Calculated properties

## the reaction CH3OH* → CH2OH* + H* on Mo(321) precovered with 1.8 acac per nm², 1.67 nm² cell, acac: acetylacetonate
RPBE//rev-vdW-DF2 results
remark: the layer has a lower arrangement that the search missed; any barrier to entering the layer is left out
energy of the transition state relative to the gas-phase reactant: 0.50 eV